First-principles data

BaLaSe2 (No. 166) was studied in DFT-PBEsol, where its formation energy equals -2.03 eV per atom.
Within DFT-r2SCAN, LuTaC2 (No. 166) is found to have a formation energy of -0.75 eV per atom.
MgSb4O11 (No. 5) was studied in DFT-r2SCAN, where its formation energy equals -1.69 eV per atom.
Within r²SCAN+rVV10, LiMg11HgAu5Al6O24 (No. 2) is found to have a formation energy of -2.55 eV per atom.
erbium oxysulfide (No. 164) was studied in DFT-r2SCAN, where its formation energy equals -3.58 eV per atom.
Within DFT-r2SCAN, Lu2TlC (No. 166) is found to have a formation energy of -0.57 eV per atom.
Within DFT-r2SCAN, LaOSe (No. 14) is found to have a formation energy of -2.78 eV per atom.
CdTe2 (No. 205) was studied in r²SCAN+rVV10, where its formation energy equals -0.30 eV per atom.